First-principles data

Q: What does r2SCAN give for ScMo [P4/nmm]?
A: The imaginary part of the dielectric constant due to interband transitions at 3 eV is 19 and the imaginary part of the dielectric constant due to interband transitions at 5 eV is 11.

Task: estimate the r²SCAN+rVV10 result for K$_3$Cu$_2$PdBr$_9$ [P-3m1].
Answer: shortest Cu–Br bond length 2.53 Å, shortest Pd–Br bond length 2.56 Å and shortest K–Br bond length 3.55 Å

Task: estimate the r2SCAN result for Nb$_3$Mo$_2$Au [P4/mmm].
Answer: per-atom electron population of the occupied Nb(4d) states 4.2, occupied Nb 4d band centre relative to E$_F$ -2.26 eV, per-atom electron population of the occupied Mo(4d) states 5.3, occupied Mo 4d band centre relative to E$_F$ -2.17 eV, per-atom electron population of the occupied Au(5d) states 9.5 and occupied Au 5d band centre relative to E$_F$ -5.42 eV

Task: estimate the r2SCAN result for HfTi$_2$Si [Cmcm].
Answer: mean Bader effective charge Q$_B$ of Hf 0.72 e, mean Bader effective charge Q$_B$ of Ti 0.74 e and mean Bader effective charge Q$_B$ of Si -2.20 e

Task: estimate the r²SCAN+U result for Ba$_2$Fe$_2$O$_5$ [P4/mmm].
Answer: elastic constant C$_{11}$ 188 GPa, elastic constant C$_{12}$ 145 GPa, elastic constant C$_{13}$ 70.2 GPa, elastic constant C$_{33}$ 197 GPa, elastic constant C$_{44}$ 65.1 GPa and elastic constant C$_{66}$ 112 GPa

Task: estimate the r²SCAN+rVV10 result for CH$_6$CaN$_2$O$_{10}$Re$_2$ [P-1].
Answer: E$_{hull}$ 41 meV per atom, E$_{coh}$ 4.99 eV atom⁻¹, volumetric mass density 3.98 g cm⁻³ and formation energy with SOC -1.442 eV atom⁻¹

Task: estimate the r²SCAN+rVV10 result for Sr$_6$RhPd [C2/m].
Answer: mean Bader effective charge Q$_B$ of Sr 0.86 e, mean Bader effective charge Q$_B$ of Rh -2.85 e and mean Bader effective charge Q$_B$ of Pd -2.31 e

Task: estimate the r2SCAN result for BaPt$_2$As$_2$ [P2$_1$/m].
Answer: cell volume per atom 21.2 A^3/atom

Task: estimate the r2SCAN result for Y$_4$COS$_2$ [P2/m].
Answer: per-atom electron population of the occupied S(3p) states 4.7 and occupied S 3p band centre relative to E$_F$ -5.08 eV

Q: What does r2SCAN give for double perovskite Ba$_2$GdRuO$_6$?
A: The EFG V$_{zz}$ (Ba) is 0.21 ×10²¹ V/m², the Ba-site field-gradient asymmetry parameter is 0.04, the Ba NQCC (absolute value) is 1.20 MHz, the maximum barium nuclear quadrupole resonance (NQR) frequency is 0.598 MHz, the EFG V$_{zz}$ (Gd) is -0.31 ×10²¹ V/m² and the Gd-site field-gradient asymmetry parameter is 0.05.

Task: estimate the HSE06 result for Pd2IrTe2 [Ibam].
Answer: calculated band gap including spin-orbit coupling 0.00 eV

Task: estimate the r2SCAN result for KPrPdO$_3$ [C2/m].
Answer: elastic constant C$_{46}$ 2.7 GPa

Task: estimate the r²SCAN+rVV10 result for La3SbS2 [Immm] (remark: metallic, and in good metals electrons carry most of the heat).
Answer: B/G 1.87, compressional wave velocity 4.63 km s⁻¹, shear-wave speed c$_s$ 2.59 km s⁻¹, v$_m$ 2.88 km s⁻¹, θ$_{Debye}$ 281 K and κ$_{min}$ 0.59 W/(m·K)

Task: estimate the r²SCAN+rVV10 result for Ba2Sr3CaS6 [C2/m].
Answer: valence-band hole effective mass at an angle of 13° to the reciprocal axis c* 0.92 mₑ, hole eff. mass (b direction) 0.95 mₑ and effective mass of holes at 13° to the a-axis 1.0 mₑ

Task: estimate the r²SCAN+rVV10 result for LaAg$_8$Te$_6$ [R-3].
Answer: cell volume per atom 26.2 A^3/atom

Q: What does r2SCAN give for C15 CaIr$_2$?
A: The unscreened free-electron (Drude) plasma energy is 3.83 eV, the plasmonic quality factor −ε$_1$/ε$_2$ at 633 nm is 0.44, the percentage of solar radiation absorbed by an opaque slab is 32 %, the light transmittance τ$_v$ of a 10 nm layer is 12 % and the interband ε$_2$ averaged over 800–2500 nm is 45.

Q: What does r2SCAN give for Hf$_5$Mn$_4$Cu [P4/mmm]?
A: The net spin moment is 0.00 μB/atom.

Q: What does r2SCAN give for Gd$_4$Cu$_2$O [I4/mmm]?
A: The O NQCC (absolute value) is 1.88 MHz and the maximum oxygen nuclear quadrupole resonance (NQR) frequency is 0.565 MHz.

Q: What does r2SCAN give for Y$_2$Sc$_3$Ge$_4$ [Pnma]?
A: The EFG V$_{zz}$ (Y) is -1.94 ×10²¹ V/m² and the Y-site field-gradient asymmetry parameter is 0.72.

Q: What does r2SCAN give for LaTiNbO$_6$ [P-31c]?
A: The E$_{hull}$ is 23 meV per atom, the E$_{coh}$ is 6.94 eV atom⁻¹ and the volumetric mass density is 5.13 g cm⁻³.

Task: estimate the r2SCAN result for Co$_2$AsP [Pmn2$_1$].
Answer: free-carrier plasma frequency 3.69 eV, rms Fermi velocity ⟨v_F²⟩^(1/2) 4.52 ×10⁵ m/s, λ × ρ$_0$ 17.4 ×10⁻¹⁶ Ω m², lowest plasma frequency ω$_p$ 3.00 eV, maximum plasma frequency 4.20 eV and product of resistivity and electron mean free path along the most favourable axis 13.2 ×10⁻¹⁶ Ω m²

Task: estimate the r2SCAN result for Ni$_8$Zn$_2$Sn [C2/m].
Answer: elastic constant C$_{11}$ 296 GPa, elastic constant C$_{12}$ 154 GPa, elastic constant C$_{13}$ 104 GPa, elastic constant C$_{22}$ 242 GPa, elastic constant C$_{23}$ 153 GPa and elastic constant C$_{33}$ 295 GPa

Q: What does r2SCAN give for Sr$_4$Ag$_2$Mn$_3$O$_8$Se$_2$ [I4/mmm]?
A: The G is 53.7 GPa, the modulus of elasticity is 137 GPa, the Poisson ratio is 0.28, the volumetric mass density is 6.04 g cm⁻³, the B is 102 GPa and the universal anisotropy is 0.60.

Task: estimate the r2SCAN result for Hf$_4$ON [I4$_1$md].
Answer: interband ε$_2$ averaged over 800–2500 nm 23